DFT results

According to HSE06 on r²SCAN+rVV10 geometries, brookite TiO2 with 4 La for Ti and 2 O vacancies in 8 formula units (minimum-energy configuration among those examined, symmetry P1, at zero applied stress) (remark: not checked against measurements; the brookite cell is probably only metastable; the brookite cell is partly reconstructed; the brookite cell's phonons weren't tested) has a calculated band gap of 5.06 eV.

According to HSE06 on r²SCAN+rVV10 geometries, Yb-doped zinc-blende AlN (25% of cations replaced) (unstressed, disorder represented by a single Al36Yb12N48 quasirandom cell) (remark: this method missed its lab check; 4f levels left out) has a calculated band gap (counting any defect levels) of 4.04 eV.

According to PBEsol, polar orthorhombic (Pca21) Hf0.5Zr0.5O2 with Gd on 3.12% of the cation sites and Ta on 3.12% of the cation sites (unstressed, disorder represented by a single Hf15Zr15GdTaO64 quasirandom cell) (remark: not checked against measurements; 4f levels left out) has a calculated band gap (counting any defect levels) of 3.70 eV.

According to HSE06, t-phase (P42/nmc) Hf0.5Zr0.5O2 with Y and Ga dopants on 6.25% and 6.25% of the cation sites and compensating vacancies on 3.12% of the O sublattice (unstressed, disorder represented by a single Hf14Zr14Y2Ga2O62 quasirandom cell) (remark: not checked against measurements; the tetragonal cell is distorted, and is tetragonal only on average) has a calculated band gap (counting any defect levels) of 5.69 eV.

At the HSE06 on r²SCAN+rVV10 geometries level, polar orthorhombic (Pca21) HfO2 with Ba on 3.12% of the cation sites and compensating vacancies on 1.56% of the O sites ((001) layer, -1% biaxial strain, one quasi-random Hf31BaO63 structure, lowest polarization-inversion path found with no constraint on the path, 32 formula units) shows a calculated band gap (at the transition state) of 5.61 eV.

According to HSE06, monoclinic P21/c Hf0.5Zr0.5O2 with 9.38% cation-site Ba doping and 4.69% of O sites vacant for charge compensation (unstressed, disorder represented by a single Zr15Hf14Ba3O61 quasirandom cell) (remark: not checked against measurements) has a calculated band gap (counting any defect levels) of 5.25 eV.

At the HSE06 on r²SCAN+rVV10 geometries level, Ga-doped antipolar orthorhombic Pbca Hf0.5Zr0.5O2 with 6.25% Ga on the cation sites and 1.56% charge-compensating O vacancies on the O sites (-1% biaxial strain relative to the polar phase's (001) plane, lowest-energy orientation for this phase, one Hf15Zr15Ga2O63 SQS cell) (remark: not checked against measurements) shows a calculated band gap (counting any defect levels) of 5.30 eV.

At the HSE06 on r²SCAN+rVV10 geometries level, α-PbO2-type TiO2 with 1 Al for Ti and 1 Sb for Ti in 8 formula units (lowest arrangement found, stress-free, space group C2) (remark: not checked against measurements; the α-PbO2-type cell's phonons weren't tested) shows a calculated band gap of 3.78 eV.

According to DD-PBE0 on r²SCAN+rVV10 geometries, Ta/N co-doped SrHfO3 perovskite (1 Ta replacing Hf and 1 N replacing O per 8 f.u.) (minimum-energy configuration among those examined, symmetry P1, at zero applied stress) (remark: not checked against measurements) has a calculated band gap of 5.07 eV.

According to r2SCAN, tetragonal (P42/nmc) ZrO2 with Al on 6.25% of the cation sites and compensating vacancies on 1.56% of the O sites (clamped to the polar phase's (001) plane at +1% biaxial strain, in its own lowest orientation, one quasi-random Zr30Al2O63 cell) (remark: not checked against measurements; the tetragonal cell is distorted, and is tetragonal only on average) has a calculated band gap (counting any defect levels) of 4.29 eV.

According to HSE06 on r²SCAN+rVV10 geometries, wurtzite AlN with Hf on 6.25% of the cation sites and compensating vacancies on 2.08% of the cation sites ((0001) film at +3% biaxial strain, one quasi-random Al44Hf3N48 cell) (remark: this method missed its lab check) has a calculated band gap (counting any defect levels) of 3.78 eV.

According to HSE06, Ag-doped, O-deficient tetragonal ZrO2 (P42/nmc) with Ag on 6.25% of cation sites and compensating vacancies on 4.69% of O sites (unstressed, disorder represented by a single Zr30Ag2O61 quasirandom cell) (remark: not checked against measurements; the tetragonal cell is distorted, and is tetragonal only on average) has a calculated band gap (counting any defect levels) of 4.63 eV.